{"formula": "Ge2 N4 Sn1", "sg": "I-42d", "xc": "DFT (PBEsol)", "longitudinal speed of sound in a polycrystal [km/s]": 6.172, "transverse speed of sound in a polycrystal [km/s]": 3.393, "elastic Debye temperature [K]": 486.8}
{"formula": "Ag1 Au11 In2 Sn2", "sg": "I4/mmm", "xc": "DFT-LDA", "remark": "doubtful: it includes the strain energy of another functional's geometry", "energy of mixing from Ag6InSn and Au6InSn in the P4/mmm structure [meV/atom]": -9.143}
{"formula": "MoVS3Te", "sg": "Pm", "case": "sheet, 2 layers", "xc": "r2SCAN meta-GGA", "remark": "doubtful", "work function [eV]": 5.96}
{"formula": "Ge1 Pd1 Pt1 Si1", "sg": "Pmn21", "xc": "DFT (PBEsol)", "density of states within about 0.2 eV of the Fermi level [states/eV per atom]": 0.254}
{"formula": "rhombohedral AgSbTe2(11-20) surface", "case": "8.7 Å thin film", "xc": "DFT (PBE)", "electron affinity [eV]": 3.97}
{"formula": "Ba1 H2 Te2 Ti1", "sg": "Pmm2", "case": "neutral H monovacancy (V_H) (1-fold site), biaxially strained by +0.75% in the (100) plane (ordered-cell indices), supercell of 24 atoms, chemical potentials of the pure elements", "xc": "PET-OMat-S (machine-learned potential)", "formation energy [eV]": 0.11}
{"formula": "Al1 La1 O3(100) surface", "sg": "I4/mcm", "case": "8.1 Å thin film", "xc": "WC", "electron affinity [eV]": 2.32}
{"formula": "MnCoSn2", "sg": "Fm-3m", "xc": "MACE-MPA-0 (machine-learned potential)", "remark": "not the ground state; without LO-TO splitting", "highest zone-center phonon [cm⁻¹]": 135}